Calculated properties

With r2SCAN+rVV10, we obtain for P21/m Ta2Se3(10-1) on Fm-3m BaO(100) (remark: this method failed a lab check: work of separation) an ideal work of separation (W_sep) of 0.423 J/m².
With DFT (r2SCAN), we obtain for an AuPt gate electrode on a-ZrO2 (remark: a learned potential made the glass; this method failed a lab check: effective work function on HfO₂) an EWF of 4.98 eV.
Calculations on cubic KZnF3(110)/cubic BaSnO3(110), lattice match 2 with r2SCAN+rVV10 yield an ideal work of separation (W_sep) of 2.28 J/m², a minimum atom–atom distance between film and substrate of 1.91 angstrom and an interfacial dipole shift of 0.316 eV.
With r2SCAN+rVV10 with HSE06 band edges, we obtain for trigonal Co2AlSi2(0001) on hexagonal AlN(10-10) (remark: this method failed a lab check: a barrier's change between two metals on one substrate) an electron injection barrier of 2.61 eV and a hole injection barrier of 3.04 eV.